orthorhombic (Pca2_1) HfO2(001) ferroelectric capacitor with W(110) electrodes at zero bias, 8 cation planes thick, bcc W strained to fit the film, abrupt single-domain model, polarization counted from cubic fluorite, with 1/2 O removed for each outermost cation at its top interface, polarized toward the top interface, planes counted from the interface that the polarization points away from
functional: r2SCAN+rVV10
remark: not checked against measurements
layer-resolved density of states at E_F for cation layer 1: 0.10 per eV per cation
layer-resolved density of states at E_F for cation layer 2: 0.0062 per eV per cation
layer-resolved density of states at E_F for cation layer 3: 0.00032 per eV per cation
layer-resolved density of states at E_F for cation layer 4: 3.1e-05 per eV per cation
layer-resolved density of states at E_F for cation layer 5: 0.00014 per eV per cation
layer-resolved density of states at E_F for cation layer 6: 0.0021 per eV per cation

zero-bias junction of FE Hf0.5Zr0.5O2(001) (Pca2_1) with Ti-terminated TiN(111) on both sides, 8 cation planes thick, ordered alloy, rock-salt TiN strained to fit the film, abrupt single-domain model, polarization counted from cubic fluorite, polarized from bottom to top, with one added H atom between cation planes 1 and 2 from the bottom, one per 79 Å², neutral cell, planes counted from the interface that the polarization points away from
functional: r2SCAN+rVV10
remark: not checked against measurements; the defect may be spread over several sites; the film became distorted at an interface
layer-resolved density of states at E_F for cation layer 1: 0.23 per eV per cation
layer-resolved density of states at E_F for cation layer 2: 0.0094 per eV per cation
layer-resolved density of states at E_F for cation layer 3: 0.0011 per eV per cation
layer-resolved density of states at E_F for cation layer 4: 0.00028 per eV per cation
layer-resolved density of states at E_F for cation layer 5: 0.0012 per eV per cation
layer-resolved density of states at E_F for cation layer 6: 0.016 per eV per cation

zero-bias junction of FE Hf0.5Zr0.5O2(001) (Pca2_1) with O-terminated RuO2(100) on both sides, 8 cation planes thick, ordered alloy, rutile RuO2 strained to fit the film, abrupt single-domain model, polarization counted from cubic fluorite, with 1 O added for each outermost cation at its top interface, polarized away from the top interface, planes counted from the interface that the polarization points away from
functional: r2SCAN+rVV10
remark: not checked against measurements
layer-resolved density of states at E_F for cation layer 1: 0.036 per eV per cation
layer-resolved density of states at E_F for cation layer 2: 0.0028 per eV per cation
layer-resolved density of states at E_F for cation layer 3: 0.00032 per eV per cation
layer-resolved density of states at E_F for cation layer 4: 2.6e-05 per eV per cation
layer-resolved density of states at E_F for cation layer 5: 1.6e-05 per eV per cation
layer-resolved density of states at E_F for cation layer 6: 0.00016 per eV per cation

metal-ferroelectric-metal stack of (001)-oriented Pca2_1 Hf0.5Zr0.5O2 and Si-terminated CoSi2(001) at zero bias, 8 cation planes thick, ordered alloy, fluorite-type CoSi2 strained to fit the film, abrupt single-domain model, polarization counted from cubic fluorite, with 1/2 O added and 1/2 H added for each outermost cation at its top interface, polarized toward the top interface, planes counted from the interface that the polarization points away from
functional: r2SCAN+rVV10
remark: not checked against measurements; the electrode is strained by up to 5.1%; an electrode reconstructed
layer-resolved density of states at E_F for cation layer 1: 0.062 per eV per cation
layer-resolved density of states at E_F for cation layer 2: 0.0080 per eV per cation
layer-resolved density of states at E_F for cation layer 3: 0.00030 per eV per cation
layer-resolved density of states at E_F for cation layer 4: 7.3e-05 per eV per cation
layer-resolved density of states at E_F for cation layer 5: 0.00028 per eV per cation
layer-resolved density of states at E_F for cation layer 6: 0.0021 per eV per cation

a shorted capacitor of tetragonal (P4mm) KNbO3 (001) between Ir-ended IrAl(001) electrodes, 16 cation planes thick, ending in NbO2 below and KO above, CsCl-type IrAl strained to fit the film, abrupt single-domain model, polarized toward the top interface, reached by spontaneous reversal from the opposite polarity, planes counted from the interface that the polarization points away from
functional: r2SCAN+rVV10
remark: not checked against measurements; the electrode is strained by up to 6.1%
layer-resolved density of states at E_F for cation layer 1: 0.34 per eV per cation
layer-resolved density of states at E_F for cation layer 2: 0.0051 per eV per cation
layer-resolved density of states at E_F for cation layer 3: 0.023 per eV per cation
layer-resolved density of states at E_F for cation layer 4: 0.00045 per eV per cation
layer-resolved density of states at E_F for cation layer 5: 0.0032 per eV per cation
layer-resolved density of states at E_F for cation layer 6: 5.7e-05 per eV per cation

a shorted capacitor of tetragonal (P4mm) PbZr0.5Ti0.5O3 (001) between Ru(0001) electrodes, 11 cation planes thick, ending in (Zr,Ti)O2, ordered alloy, hcp Ru strained to fit the film, abrupt single-domain model, planes counted from the interface that the polarization points away from
functional: r2SCAN+rVV10
remark: not checked against measurements
layer-resolved density of states at E_F for cation layer 1: 0.069 per eV per cation
layer-resolved density of states at E_F for cation layer 2: 0.0045 per eV per cation
layer-resolved density of states at E_F for cation layer 3: 0.0024 per eV per cation
layer-resolved density of states at E_F for cation layer 4: 0.00015 per eV per cation
layer-resolved density of states at E_F for cation layer 5: 0.00011 per eV per cation
layer-resolved density of states at E_F for cation layer 6: 2.5e-05 per eV per cation

orthorhombic (Pca2_1) ZrO2(001) ferroelectric capacitor with Mo(110) electrodes at zero bias, 8 cation planes thick, bcc Mo strained to fit the film, abrupt single-domain model, polarization counted from cubic fluorite, polarized from bottom to top, with one O moved from the film's outermost layer into the electrode at the bottom interface, one per 80 Å², neutral cell, planes counted from the interface that the polarization points away from
functional: r2SCAN+rVV10
remark: not checked against measurements
layer-resolved density of states at E_F for cation layer 1: 0.11 per eV per cation
layer-resolved density of states at E_F for cation layer 2: 0.0071 per eV per cation
layer-resolved density of states at E_F for cation layer 3: 0.00039 per eV per cation
layer-resolved density of states at E_F for cation layer 4: 4e-05 per eV per cation
layer-resolved density of states at E_F for cation layer 5: 5.3e-05 per eV per cation
layer-resolved density of states at E_F for cation layer 6: 0.00071 per eV per cation

(0001)-oriented wurtzite Al0.67Sc0.33N between short-circuited titanium-terminated TiN(111) electrodes, 8 cation planes thick, ordered alloy with zigzag chains of the rarer cation, rock-salt TiN strained to fit the film, abrupt single-domain model, polarized from bottom to top, with one added H atom in the layer of cation plane 3 from the bottom, one per 55 Å², neutral cell, planes counted from the interface that the polarization points away from
functional: r2SCAN+rVV10
remark: not checked against measurements; the electrode is strained by up to 5.6%
layer-resolved density of states at E_F for cation layer 1: 0.051 per eV per cation
layer-resolved density of states at E_F for cation layer 2: 0.012 per eV per cation
layer-resolved density of states at E_F for cation layer 3: 0.0017 per eV per cation
layer-resolved density of states at E_F for cation layer 4: 0.00016 per eV per cation
layer-resolved density of states at E_F for cation layer 5: 0.00018 per eV per cation
layer-resolved density of states at E_F for cation layer 6: 0.00085 per eV per cation